First-principles data

Task: estimate the PET-OMat-S (machine-learned potential) result for indium gallium nitride (InGa2N3) (I-4m2) (uniaxially strained by +2% along [001]).
Answer: strain energy 2.347 meV atom⁻¹ and uniaxial stress (tension positive) 2.918 GPa

Q: What does MACE-MPA-0 (machine-learned potential) give for Ga3AlAs2Sb2 (R3m) (+2.25% biaxial strain in the (0001) plane, other dimensions held)?
A: The strain energy is 10.10 meV atom⁻¹ and the mean biaxial stress (tension positive) is 2.545 GPa.